Computed values

DFT-r2SCAN gives Cu1 Si1 (Immm) an imaginary part of the dielectric constant due to interband transitions at 0.5 eV of 27, an imaginary part of the dielectric constant due to interband transitions at 0.75 eV of 40, an imaginary part of the dielectric constant due to interband transitions at 1 eV of 36, an imaginary part of the dielectric constant due to interband transitions at 1.25 eV of 26, an imaginary part of the dielectric constant due to interband transitions at 1.5 eV of 20 and an imaginary part of the dielectric constant due to interband transitions at 2 eV of 18.
DFT-r2SCAN gives Ge1 S3 Y4 (I4/mmm) an imaginary part of the dielectric constant due to interband transitions at 0.5 eV of 15, an imaginary part of the dielectric constant due to interband transitions at 0.75 eV of 7.5, an imaginary part of the dielectric constant due to interband transitions at 1 eV of 4.6, an imaginary part of the dielectric constant due to interband transitions at 1.25 eV of 2.4, an imaginary part of the dielectric constant due to interband transitions at 1.5 eV of 3.4 and an imaginary part of the dielectric constant due to interband transitions at 2 eV of 5.0.
DFT-r2SCAN predicts that As2 Sc1 Y1 (P4/mmm) has an imaginary part of the dielectric constant due to interband transitions at 3 eV of 11 and an imaginary part of the dielectric constant due to interband transitions at 5 eV of 7.7.
DFT-r2SCAN gives Nb1 Rh6 Zr1 (P6_3/mmc) an imaginary part of the dielectric constant due to interband transitions at 3 eV of 30 and an imaginary part of the dielectric constant due to interband transitions at 5 eV of 11.
r2SCAN+rVV10 predicts that Cu2 La1 O4 Sb2 Se2 (I4/mmm) has an imaginary part of the dielectric constant due to interband transitions at 0.5 eV of 28, an imaginary part of the dielectric constant due to interband transitions at 0.75 eV of 4.2, an imaginary part of the dielectric constant due to interband transitions at 1 eV of 1.7, an imaginary part of the dielectric constant due to interband transitions at 1.25 eV of 2.3, an imaginary part of the dielectric constant due to interband transitions at 1.5 eV of 3.3 and an imaginary part of the dielectric constant due to interband transitions at 2 eV of 3.8.
DFT-r2SCAN gives Ag2 Ga1 Zn2 (C2/c) an imaginary part of the dielectric constant due to interband transitions at 3 eV of 13 and an imaginary part of the dielectric constant due to interband transitions at 5 eV of 2.8.
DFT-r2SCAN predicts that Ga2 Ir1 Y8 (C2/m) has an imaginary part of the dielectric constant due to interband transitions at 0.5 eV of 50, an imaginary part of the dielectric constant due to interband transitions at 0.75 eV of 43, an imaginary part of the dielectric constant due to interband transitions at 1 eV of 36, an imaginary part of the dielectric constant due to interband transitions at 1.25 eV of 27, an imaginary part of the dielectric constant due to interband transitions at 1.5 eV of 24 and an imaginary part of the dielectric constant due to interband transitions at 2 eV of 18.
DFT-r2SCAN gives Mo1 Pt1 Rh2 (Ama2) an imaginary part of the dielectric constant due to interband transitions at 0.5 eV of 111, an imaginary part of the dielectric constant due to interband transitions at 0.75 eV of 63, an imaginary part of the dielectric constant due to interband transitions at 1 eV of 55, an imaginary part of the dielectric constant due to interband transitions at 1.25 eV of 49, an imaginary part of the dielectric constant due to interband transitions at 1.5 eV of 47 and an imaginary part of the dielectric constant due to interband transitions at 2 eV of 50.
DFT-r2SCAN gives Al1 C2 Hf4 S1 (P-6m2) an imaginary part of the dielectric constant due to interband transitions at 0.5 eV of 38, an imaginary part of the dielectric constant due to interband transitions at 0.75 eV of 36, an imaginary part of the dielectric constant due to interband transitions at 1 eV of 28, an imaginary part of the dielectric constant due to interband transitions at 1.25 eV of 20, an imaginary part of the dielectric constant due to interband transitions at 1.5 eV of 21 and an imaginary part of the dielectric constant due to interband transitions at 2 eV of 15.
DFT-r2SCAN gives Ir1 Sc4 Zn3 (P4/mmm) an imaginary part of the dielectric constant due to interband transitions at 3 eV of 11 and an imaginary part of the dielectric constant due to interband transitions at 5 eV of 11.
DFT-r2SCAN gives Ag4 In1 Sb1 (F-43m) an imaginary part of the dielectric constant due to interband transitions at 0.5 eV of 135, an imaginary part of the dielectric constant due to interband transitions at 0.75 eV of 73, an imaginary part of the dielectric constant due to interband transitions at 1 eV of 34, an imaginary part of the dielectric constant due to interband transitions at 1.25 eV of 22, an imaginary part of the dielectric constant due to interband transitions at 1.5 eV of 19 and an imaginary part of the dielectric constant due to interband transitions at 2 eV of 22.
DFT-r2SCAN gives Al3 Nb1 Rh2 (P4/mmm) an imaginary part of the dielectric constant due to interband transitions at 3 eV of 14 and an imaginary part of the dielectric constant due to interband transitions at 5 eV of 6.2.
DFT-r2SCAN predicts that Pd1 Ti2 Zn1 (I4/mmm) has an imaginary part of the dielectric constant due to interband transitions at 3 eV of 13 and an imaginary part of the dielectric constant due to interband transitions at 5 eV of 7.9.
DFT-r2SCAN predicts that Co3 Mn1 Ti2 (Cmmm) has an imaginary part of the dielectric constant due to interband transitions at 3 eV of 27 and an imaginary part of the dielectric constant due to interband transitions at 5 eV of 8.7.
DFT-r2SCAN gives Ir1 Ni3 (Cmmm) an imaginary part of the dielectric constant due to interband transitions at 0.5 eV of 111, an imaginary part of the dielectric constant due to interband transitions at 0.75 eV of 75, an imaginary part of the dielectric constant due to interband transitions at 1 eV of 54, an imaginary part of the dielectric constant due to interband transitions at 1.25 eV of 40, an imaginary part of the dielectric constant due to interband transitions at 1.5 eV of 35 and an imaginary part of the dielectric constant due to interband transitions at 2 eV of 27.
r2SCAN+rVV10 gives La2 Rh1 Se1 (Cmcm) an imaginary part of the dielectric constant due to interband transitions at 0.5 eV of 23, an imaginary part of the dielectric constant due to interband transitions at 0.75 eV of 14, an imaginary part of the dielectric constant due to interband transitions at 1 eV of 15, an imaginary part of the dielectric constant due to interband transitions at 1.25 eV of 14, an imaginary part of the dielectric constant due to interband transitions at 1.5 eV of 11 and an imaginary part of the dielectric constant due to interband transitions at 2 eV of 13.